Within r²SCAN+rVV10 with HSE06 band edges, CaO(100) [Fm-3m]/MgTa2O6(100) [P4_2/mnm] is found to have a valence band offset Ev(CaO) − Ev(MgTa2O6) of 3.61 eV and a conduction band offset Ec(CaO) − Ec(MgTa2O6) of 4.48 eV.